Simulation summary

The recoil ejection of In from the surface of clean In₀.₅Ga₀.₅As(110) (In sitting 0.71 Å below the top atom, 3-fold coordinated to substrate As, kicked straight out along the normal, lateral cell area 1.46 nm², 0 K) was studied in r2SCAN, where its mean length of its In-As bonds to the surface (before the kick) equals 2.60 Å, its Bader charge of the kicked In (before the kick) equals 0.72 e and its mean Bader charge of the As bonded to it (before the kick) equals -0.68 e.